Simulation summary

According to DFT-r2SCAN, an O atom (bonded to 3 Ga; 3.90 Å from the defect) at interstitial H (charge -1; as a hydroxyl; nearest metals Ga at 2.2 Å, Ga at 2.3 Å, In at 2.7 Å, Ga at 3.3 Å and Ga at 3.6 Å) in amorphous In-Ga-O with In:Ga = 1:5 (remark: such values missed their lab check; a learned potential made the glass; the structure isn't a minimum in HSE06; it may ionize in a larger cell; metals trap two of the electrons, and in HSE06 such forms are almost never as stable as charge +1) has a NQCC C_Q for ¹⁷O of 6.14 MHz and an electric field gradient asymmetry parameter of 0.10. According to DD-PBE0 on HSE06 geometries, a vacancy on the Mg sublattice neighboring Ti at the Mg position in rock-salt magnesia (charge +1, spin 1/2, about Cs symmetry, nucleus: Mg with 6 O at 2.01 to 2.23 Å, 2.23 Å from the atom with the most spin) (remark: HSE06, which gave the structure, may spread the hole too far; the isotropic part lacks core polarization) has a ²⁵Mg isotropic hyperfine coupling constant of 5.12 MHz and an axial component b of the ²⁵Mg hyperfine tensor (A_∥ = A_iso + 2b) of -0.92 MHz. At the LAK on r2SCAN geometries level, a Zn atom (bonded to 4 O; 3.51 Å from the defect) at an O vacancy holding one H (charge +1; as H on metal; the missing O was bonded to 1 Ga and 3 Zn; nearest metals Zn at 1.8 Å, Zn at 1.9 Å, Zn at 2.8 Å, Ga at 3.0 Å and Zn at 3.2 Å) in amorphous Ga-Zn-O with Ga:Zn = 1:2 (remark: such values missed their lab check; a learned potential made the glass; includes a lasting rearrangement of the glass) shows a nuclear quadrupole coupling constant C_Q of ⁶⁷Zn of -39.5 MHz. According to harmonic transition-state theory on r2SCAN+rVV10//rev-vdW-DF2, the reaction CH3NC(CH)N* → CH3NCCH* + N* on Al/Cu-terminated θ-CuAl2(101) (remark: the same calculation in rev-vdW-DF2 missed its lab check on barriers; the surface itself rearranges) has a log10 k_f(200 °C) in s⁻¹ of 1.8, a log10 k_f(300 °C) in s⁻¹ of 4.0, a log10 k_f(400 °C) in s⁻¹ of 5.5 and a log10 of the reverse rate constant in s⁻¹ at 300 °C, per site at unit coverages of 7.9. At the r2SCAN+rVV10 level, Cl on As's site in Al4Sb3As in P-43m (an ordered alloy) shows a Bader charge of the Cl atom in charge state +2 of -0.91 e and a Bader charge of the Cl atom in charge state 0 of -0.95 e. According to LAK ΔSCF on r2SCAN geometries, a Mo atom (bonded to 1 O at 2.23 Å and 10 Mo at 2.65 to 3.26 Å; 3.1 Å from the defect's centre; in the electrode's outer plane) at H on O's site (1.8 Å into the monoclinic HfO2(010) from the electrode's outer plane) in a stack of monoclinic-phase HfO2(010) between two Mo(110) electrodes (remark: atoms' shifts narrowly missed their lab check; one small model of the interface; atoms move off their sites) has a Mo 3d5/2 CEBE (zero at E_F, scale calibrated to one measured line) of 228.07 eV and a Mo 3d core-level shift (CLS) referenced to the mean binding energy within the electrode in the absence of the defect of -0.11 eV. At the r2SCAN with HSE06 band edges level, N at the O position in Aurivillius-phase SBT in Cmc21 (at the 8b Wyckoff position with 1 Ta nearest neighbours, average distance 1.89 Å) (remark: this method missed its lab check on levels) shows a zero-phonon energy for electron capture at a centre of charge 0 of 2.30 eV, a relaxation energy for electron capture in charge state 0 of 1.16 eV, a mean phonon energy E_ph for capture of an electron by the 0 charge state of 50 meV, a lower bound on the HR factor for electron capture at charge 0 of 23.2, a classical nonradiative multiphonon (NMP) barrier for electron capture in charge state 0 of 0.28 eV and a spectral width of the emission at T = 300 K (e⁻ capture, initial q = 0) of 0.66 eV. According to harmonic transition-state theory on RPBE//rev-vdW-DF2, *CH3CH(CH3)OH → *CH3CH(CH2)OH + *H on PF3*-precovered Ru(0001), 2.9 PF3* nm⁻² (1.02 nm² surface supercell) (remark: any barrier to entering the layer is left out; may be too fast, as any rise to the separated fragments isn't counted) has a log10 of the reactive sticking probability at 300 °C, assuming no blocking by the layer of -12.4. According to HISS, H at an interstitial site neighboring Fe at the Ga position in wurtzite gallium(III) nitride in P63mc (spin magnetic moments of 5 and 4 μB in charge states +1 and 0, respectively, metastable in charge state 0) (remark: a lower electronic state was found; such values missed their lab check) has a spectral width of the emission at T = 0 K (e⁻ capture, initial q = +1) of 0.47 eV and an emission linewidth at 0 K for hole capture by the 0 charge state of 0.37 eV. At the PBE0-D3(BJ)//ωB97X-D3(BJ) level, the product complex of the gas-phase protolysis Cu(P(CH3)3)(acac) + HI → Cu(P(CH3)3)I + Hacac (singlet; Hacac: acetylacetone (enol), acac: acetylacetonate) (remark: not checked against measurements) shows a relative enthalpy at 298 K (vs. separated reactants) of -121.4 kJ/mol. According to r2SCAN ΔSCF on r2SCAN+rVV10 geometries, an O atom (bonded to C and Hf, and to Mo of the surface; one of 3 alike) of intact adsorbed Hf(OEt)4 on bare Mo(110) (coverage 0.65 per nm²) (remark: its lab check passed, but had no case like this) has a BE(O 1s) relative to the Fermi edge with single-line experimental calibration of 531.44 eV. At the RPBE//rev-vdW-DF2 level, the reaction Si2H6* → 2 SiH3* on Si-terminated C54-TiSi2(111) precovered with 15.4 F per nm² (1.36 nm² cell) (remark: the layer has a lower arrangement that the search missed; the surface itself rearranges; counts from the reactant's rearranged layer; the top may be too high, as its layer is in a higher form than the reactant's; may include a further rebuilding of the surface; only an estimate, as no saddle converged) shows an E_TS − E(gas-phase reactant) of 3.47 eV. At the HSE06 on r2SCAN+rVV10 geometries level, polar orthorhombic Hf0.5Zr0.5O2 (space group Pca2_1) with 3.12% of the cations replaced by Y and 3.12% by P (σ = 0, Hf15Zr15YPO64 SQS (one configuration), homogeneous P reversal through Pbcm, O anions traversing the metal planes) (remark: not checked against measurements) shows a ferroelectric switching barrier of 187.7 meV per formula unit. According to RPBE//rev-vdW-DF2, the reaction SiH2Cl2* → SiHCl2* + H* on Si-terminated PtSi(011) (axes b < a < c) precovered with 3.8 CH2CHCH2 per nm² (1.58 nm² surface supercell) (remark: it binds differently on the clean surface) has a coverage-induced shift of the transition-state energy from its clean-surface value, both relative to the gas phase of 0.99 eV. According to r2SCAN+rVV10, the reaction Si-H* + GaEt3 → Si-Et* + GaHEt2 (ligand's swap with surface hydrogen) on Si(100)-(2×1), with one H on each dimer atom (1.18 nm² cell) has a length of the newly formed Si–C bond in the product of 1.90 angstrom. At the HSE06 on r2SCAN geometries level, an O atom (bonded to 1 Ga and 2 Zn; 2.86 Å from the defect) at an O vacancy holding one H (charge +1; as H on metal; the missing O was bonded to 2 In and 2 Zn; nearest metals Zn at 2.0 Å, In at 2.1 Å, In at 2.4 Å, Zn at 2.5 Å and Zn at 3.5 Å) in a-In–Ga–Zn–O with cation ratio In:Ga:Zn = 2:1:3 (remark: such values missed their lab check; a learned potential made the glass) shows a NQCC C_Q for ¹⁷O of 4.70 MHz. According to DFT-r2SCAN, an O atom (bonded to 2 In and 1 Ga; 3.25 Å from the defect) at an O vacancy (charge 0; the missing O was bonded to 1 In and 2 Ga; nearest metals In at 1.7 Å, Ga at 1.8 Å, Ga at 2.6 Å, Ga at 3.1 Å and In at 3.8 Å) in a-In–Ga–Zn–O with cation ratio In:Ga:Zn = 3:2:1 (remark: such values missed their lab check; a learned potential made the glass) has a NQCC C_Q for ¹⁷O of 4.76 MHz and an electric field gradient asymmetry parameter of 0.56. According to PBEsol on HSE06 geometries, a substitutional O impurity neighboring a substitutional Be impurity in C (carbon) in Fd-3m (charge -1, spin 1/2, about Cs symmetry, nucleus: O with 2 C at 1.45 Å and 1 Be at 1.62 Å, part of the defect, 2.07 Å from the atom with the most spin) (remark: the sign means little, as η is near 1) has an oxygen-17 quadrupole coupling constant (QCC) of -10.4 MHz. According to B2GP-PLYP-D3(BJ)//ωB97X-D3(BJ), gaseous Cu(nacnac)(OH2) (name: aqua(N,N'-dimethyl-2,4-pentanediiminato)copper) (remark: not checked against measurements; spin-contaminated) has a vertical IP of 6.44 eV. At the DFT-HSE06 level, interstitial In near the interface of amorphous Al2O3 on amorphous InGa3Zn2O8 (5.7 Å into the amorphous InGa3Zn2O8 from interface 2, bonded to 6 O at charge +3, bonded to 1 In + 3 O at charge +1) (remark: one site in one model; this method missed its lab check) shows a Fermi-contact term A_iso for In-115, atom of highest spin density, q = +2 of 6452.5 MHz. According to r2SCAN+rVV10//rev-vdW-DF2, the reaction NiCp2* → Ni(Cp)* + (Cp)* on Ni(111) (remark: the same calculation in rev-vdW-DF2 missed its lab check; the path may rise further; only an estimate, as no saddle converged) has a forward barrier E_a,fwd, referenced to the adsorbed reactant of 0.47 eV and an E_TS − E(gas-phase reactant) of -1.17 eV. According to r2SCAN + T-matrix and Boltzmann transport, Sr at the Zn position in wurtzite zinc(II) oxide in P63mc (neutral defects at 1e20 cm⁻³) (remark: this method missed its lab check) has an average defect scattering rate of 1.5 THz phonons from mass contrast alone of 0.13 ns⁻¹, an average defect scattering rate of 2 THz phonons from mass contrast alone of 0.57 ns⁻¹, an average defect scattering rate of 3 THz phonons from mass contrast alone of 6.6 ns⁻¹ and an average defect scattering rate of 4 THz phonons from mass contrast alone of 5.9 ns⁻¹. At the rev-vdW-DF2 level, a 6-atom Rh cluster on the bare m-ZrO2(-111) surface (most favorable adsorption geometry found, cluster unreacted with the surface) (remark: the same calculation in r2SCAN+rVV10 missed its lab check; rests on an intact structure that is metastable against reacting with the surface) shows a binding energy per atom relative to isolated adatoms (positive = bound) of 1.32 eV and an E_(N−1) + E_1 − E_N (adsorbed clusters and isolated adatom) of 1.55 eV. According to RPBE on rescaled rev-vdW-DF2 geometries, Nb substituting for one Ta atom at a depth of 4.6 Å in Ta(110) (remark: the same calculation in rev-vdW-DF2 missed its lab check on pure metals) has a substitution energy of Nb for Ta relative to bulk Nb and bulk Ta of -0.01 eV. At the r2SCAN molecular dynamics level, the recoil ejection of F from the surface of fluorinated anatase TiO2(101), with 5.2 terminal F and 5.2 bridging F per nm² (outermost F coordinated to 1 Ti of the surface, kicked straight out along the normal, lateral cell area 1.16 nm², 0 K) (remark: not checked against measurements) shows a recoil energy threshold of 6.14 eV and a ratio of the threshold recoil energy T_th to the fixed-atom removal energy E_rem of 1.11. At the DFT-HSE06 level, Zn at the Al position neighboring O at the N position in 2H-aluminium nitride (charge +1, spin 1/2, about Cs symmetry, nucleus: N with 3 Al at 1.91 Å and 1 Zn at 2.13 Å, with the most spin) shows a smallest-magnitude principal value of the ¹⁴N hyperfine tensor of -11.4 MHz, a principal component of A(¹⁴N) with the second-largest magnitude of -11.5 MHz, a principal ¹⁴N hyperfine coupling constant of largest magnitude of 65.6 MHz and a core spin-polarisation contribution to the ¹⁴N Fermi contact term of -25.6 MHz. At the PBEsol ΔSCF on r2SCAN+rVV10 geometries level, an N atom (in a molecule with no bond to the surface; bonded to 3 H; accepting an H bond from O, donating an H bond to O) of intact adsorbed NH3 on α-cristobalite SiO2(101) with 2.4 OSiMe3 and 2.4 OH per nm² (coverage 0.61 per nm²) (remark: not checked against measurements; one of several forms of this termination) shows a ΔBE(N 1s) vs. gas-phase NH3 (reference N bonded to 3 H) of -1.13 eV. At the DD-PBE0 on HSE06 geometries level, Tc at the Ge position in rutile germanium oxide in P42/mnm (charge -1, spin 1, about D2h symmetry, nucleus: Ge with 6 O at 1.83 to 1.93 Å, 2.9 Å from the atom with the most spin, mean of 2 alike) (remark: the isotropic part lacks core polarization) shows an isotropic component of the germanium-73 hyperfine tensor of 4.76 MHz and a ⁷³Ge dipolar hyperfine constant T (A∥ = a_iso + 2T) of 0.09 MHz. According to HSE06 on r2SCAN geometries, an O atom (bonded to 2 In and 2 Zn; 3.07 Å from the defect) at an O vacancy holding one H (charge +1; as H on metal; the missing O was bonded to 3 In and 1 Zn; nearest metals Zn at 1.9 Å, In at 2.1 Å, In at 2.2 Å, In at 2.8 Å and Zn at 3.0 Å) in a-In–Ga–Zn–O with cation ratio In:Ga:Zn = 5:1:3 (remark: such values missed their lab check; a learned potential made the glass) has a NQCC C_Q for ¹⁷O of 2.17 MHz. According to DD-r2SCAN, La on Zr's site next to a vacancy of O in ZrSiO4 in I41/amd (in its lowest form at each charge) (remark: not checked against measurements) has a lowest of the three principal elastic dipole components, charge +1, Fermi level pinned to the VBM (positive = lattice dilation) of 16.4 eV, a P_2 (principal elastic dipole components ordered P_1 ≤ P_2 ≤ P_3, positive = expansive), q = +1, E_F = E_VBM of 17.0 eV and a P_1 in the +1 charge state for E_F = E_v (elastic dipole principal values ordered P_1 ≥ P_2 ≥ P_3, positive for dilatation of the crystal) of 30.3 eV. At the ωB97M-V//ωB97X-D3(BJ) level, the gas-phase dissociation SbMe2(OSiMe3)⁻ → SbMe(OSiMe3) + CH3⁻ (remark: not checked against measurements; the ion is at best metastable) shows a dissociation energy at 0 K of 2.47 eV. At the ωB97X-D3(BJ) level, the transition state of the gas-phase ligand exchange NbI5 + BCl3 → NbClI4 + BCl2I (singlet path, step 2 of 2) shows an absolute value of the imaginary frequency of 185 cm⁻¹ and a total Hirshfeld charge of the reactant 1 fragment of 0.16 e.